Calculated properties

lanthanum magnesium gold germanide (LaMg2AuGe) (space group I4mm, tetragonal), Mössbauer signal from 197Au nuclei by DFT-r2SCAN -> quadrupole splitting (QS) at the Au site -1.79 mm/s, zz component of the Au electric-field-gradient tensor in its principal axis system -16.8 ×10²¹ V/m², EFG asymmetry (Au) 0.00
Ni1 O6 Ru1 Sb1 (space group P-31c, trigonal) by DFT-r2SCAN -> magnon energy bandwidth 42 meV, spin-wave velocity along the fastest direction 7.1 km/s
B2 Ni3 O8 Pt1 (space group C2/m, monoclinic) by r²SCAN+U -> Weiss temperature -16 K
F1 N1 Sr2 (space group Fd-3m, cubic), oxygen dopant on a fluorine site by r²SCAN with HSE06 band edges (remark: further charges may be stable) -> ε(0/-) − E_v 0.75 eV, E_c − ε(0/-) 1.70 eV
B2 Co1 Fe4 Si1 (space group I4/mcm, tetragonal) by DFT-r2SCAN -> C* value in CIELAB color space 2
Eu2 S4 Si1 (space group P2_1/m, monoclinic) by r²SCAN+U -> Weiss temperature 1.2 K
GaAlSb2 (space group P-4m2), Ga vacancy, in the growth that favours it most by r²SCAN+rVV10 with HSE06 band edges -> defect formation energy with E_F halfway between the VBM and CBM 2.11 eV
Cu1 F1 S1 Sr1 (space group P4/nmm, tetragonal), oxygen dopant on a fluorine site, in the growth environment that most promotes this defect by r²SCAN with HSE06 band edges -> defect formation energy with E_F halfway between the VBM and CBM 0.10 eV